DFT results

crystal, case, functional, remark, activation barrier relative to the adsorbed reactant [eV]
the reaction Rh(acac)3* → Rh(acac)2* + acac* on Rh(111) precovered with 3.8 CO per nm², "1.57 nm² cell, acac: acetylacetonate", r2SCAN+rVV10//rev-vdW-DF2, the same calculation in rev-vdW-DF2 missed its lab check on clean surfaces' barriers; the energy of spin polarization is rev-vdW-DF2's; DFT didn't follow the whole path; the slab's lower magnetic state isn't used, 1.33